Computed values

tetragonal MnZn2SrF8 in I-4 by r2SCAN+U -> net spin moment 0.42 Bohr magnetons per atom
monoclinic BiPbSr2P in P2_1/m by r2SCAN+rVV10 -> shortest Pb–P bond length 2.63 Å, shortest Sr–P bond length 2.93 Å, shortest Pb–Bi bond length 3.17 Å
monoclinic Cu3TeS in P2_1/m by r2SCAN+rVV10 -> R(450 nm) 29 %, R(550 nm) 20 %, R(633 nm) 17 %, R(650 nm) 21 %
cubic Pr3Sb5O12 in I-43m, 121Sb Mössbauer spectroscopy by DFT (r2SCAN) -> ⟨δ⟩ relative to InSb -2.90 mm/s